Within DFT (PBEsol), Ag4Ni (space group Immm) is found to have a density of states within about 0.2 eV of the Fermi energy of 0.507 states/eV per atom, a Voigt–Reuss–Hill shear modulus of 36.16 GPa, a modulus of elasticity (Hill average) of 99.53 GPa, a Poisson's ratio from the Hill-averaged bulk and shear moduli of 0.376, a longitudinal sound velocity vl (polycrystalline) of 4.148 km s⁻¹ and a transverse sound velocity vt of the polycrystalline aggregate of 1.848 km s⁻¹.
Within MACE-MPA-0 (machine-learned potential), LuFeSi (space group P4/nmm) is found to have a mean atomic volume of 16.9 Å³/atom.
CuAuTe (space group Cmcm) was studied in r2SCAN meta-GGA, where its mean atomic volume equals 22.9 Å³/atom.
Within DFT-LDA, ordered Ge0.5Si3.5C (space group Imm2) (at a pressure of 6 GPa) is found to have a density of states within about 0.2 eV of the Fermi energy of 0.224 states/eV per atom.
WCu3 (space group Pmmn) (on the lattice of WNi3) was studied in EAM (force field) (remark: doubtful: it relaxed to a cell whose proportions differ from the given one's by over 8%), where its Voigt–Reuss–Hill shear modulus equals 68.01 GPa, its modulus of elasticity (Hill average) equals 184.0 GPa, its Poisson's ratio from the Hill-averaged bulk and shear moduli equals 0.353, its longitudinal sound velocity vl (polycrystalline) equals 4.790 km s⁻¹, its transverse sound velocity vt of the polycrystalline aggregate equals 2.283 km s⁻¹ and its Debye temperature ΘD from the average sound velocity equals 334.8 K.
PbSe3 (space group P2_1/m) was studied in r²SCAN+rVV10 (remark: doubtful), where its hole effective mass (harmonic mean over directions) equals 0.227 m_e.
Cu2BaO2 (space group I4_1/amd) was studied in MACE-MPA-0 (machine-learned potential), where its E_f equals -1.43 eV/atom.
Tl4SrBaSe4 (space group P2/m) was studied in r²SCAN+rVV10, where its mean bond length between the Se site and its 6 nearest neighbours equals 3.122 Å.
Ne (neon) (space group P6_3/mmc) was studied in SOGGA, where its conduction-band effective mass equals 0.76 m_e. As measured, Ne (solid, Fm-3m) has an electron mass of 0.5 m_e (from Wannier series of CH3I impurity, impurity exciton spectra).
Within LDA+SOC, W3NbS7Se (space group P3m1) is found to have a density of states within about 0.4 eV of the Fermi energy of 0.220 states/eV per atom.
PbPtTi (space group F-43m) (lattice fixed to that of HfPtPb) was studied in AM05, where its Poisson's ratio from the Hill-averaged bulk and shear moduli equals 0.328, its longitudinal sound velocity vl (polycrystalline) equals 3.591 km s⁻¹, its transverse sound velocity vt of the polycrystalline aggregate equals 1.818 km s⁻¹ and its Debye temperature ΘD from the average sound velocity equals 216.8 K.
Re3Ru (space group P2_1/m) was studied in r²SCAN+rVV10 (remark: doubtful: it includes the strain energy of another functional's geometry), where its E_f equals 0.06 eV/atom.
Within HSE06 hybrid DFT, OsZnPb2O6 (space group I4/m) is found to have a total magnetic moment per atom of 0.20 μB/atom.
Within PBEsol+D3(BJ), Te2AsPCl2 (space group Cm) (remark: doubtful: it includes the strain energy of another functional's geometry) is found to have an E_f of -0.29 eV/atom.
CoMnB2 (space group Pmc2_1) (at a pressure of 6 GPa) was studied in HSE06 hybrid DFT (remark: doubtful: the cell isn't fully relaxed), where its density of states within about 0.4 eV of the Fermi energy equals 0.238 states/eV per atom, its spin polarisation near the Fermi level equals -15.46 % and its largest on-site spin moment equals 3.325 μ_B.
OI2 (space group I4_1/amd) (at a pressure of 0.5 GPa) was studied in DFT-LDA, where its density of states within about 0.4 eV of the Fermi energy equals 0.714 states/eV per atom.